{"formula": "the reactant complex of the gas-phase protolysis ScBr3 + CH3OH → Sc(CH3O)Br2 + HBr", "case": "singlet", "xc": "ωB97X-D3(BJ)", "Sc-Br distance (bond that the reaction breaks) [Å]": 2.44, "Sc-Br Mayer bond order (bond that the reaction breaks)": 1.03, "H-O distance (bond that the reaction breaks) [Å]": 0.97, "H-O Mayer bond order (bond that the reaction breaks)": 0.94, "Sc-O distance (bond that the reaction forms) [Å]": 2.13, "Sc-O Mayer bond order (bond that the reaction forms)": 0.35}
{"formula": "insertion ScBr3(g) + SiH2(g) → Sc(SiH2Br)Br2(g)", "xc": "ωB97X-D3(BJ)", "remark": "the bond is only partly broken in the product", "Sc-Br distance (broken bond, in the product) [Å]": 2.60, "Sc-Br Mayer bond order (broken bond, in the product)": 0.58, "Sc-Si distance (new bond in the product) [Å]": 2.62, "Sc-Si Mayer bond order (new bond in the product)": 0.74, "Si-Br distance (new bond in the product) [Å]": 2.41, "Si-Br Mayer bond order (new bond in the product)": 0.73}
{"formula": "pre-reaction complex of the gas-phase silylation ScBr3 + Si2H6 → Sc(SiH3)Br2 + SiH3Br", "case": "total electron spin 0", "xc": "ωB97X-D3(BJ)", "Sc-Br distance (bond that the reaction breaks) [Å]": 2.44, "Sc-Br Mayer bond order (bond that the reaction breaks)": 1.01, "Si-Si distance (bond that the reaction breaks) [Å]": 2.33, "Si-Si Mayer bond order (bond that the reaction breaks)": 0.93, "Sc-Si distance (bond that the reaction forms) [Å]": 2.89, "Sc-Si Mayer bond order (bond that the reaction forms)": 0.29}
{"formula": "intermediate formed when ScBr3 undergoes gas-phase ligand exchange with Al(CH3)2Cl to yield ScBr2Cl and Al(CH3)2Br", "case": "S = 0, new bonds formed and old bonds not yet broken", "xc": "ωB97X-D3(BJ)", "Sc-Br distance (bond that the reaction breaks) [Å]": 2.56, "Sc-Br Mayer bond order (bond that the reaction breaks)": 0.70, "Al-Cl distance (bond that the reaction breaks) [Å]": 2.32, "Al-Cl Mayer bond order (bond that the reaction breaks)": 0.56, "Sc-Cl distance (bond that the reaction forms) [Å]": 2.42, "Sc-Cl Mayer bond order (bond that the reaction forms)": 0.67}
{"formula": "ligand-exchange pathway from ScBr3 + Si2H6 to ScHBr2 + SiH3SiH2Br in the gas phase", "xc": "ωB97X-D3(BJ)", "Sc-Br distance (reacting bond in the first reactant) [Å]": 2.41, "Sc-Br Mayer bond order (reacting bond in the first reactant)": 1.12, "Hirshfeld charge on the Sc in the first reactant [e]": 0.59, "Si-H distance (reacting bond in the second reactant) [Å]": 1.49, "Si-H Mayer bond order (reacting bond in the second reactant)": 0.95, "Hirshfeld charge on the Si at the reaction site in the second reactant [e]": 0.2}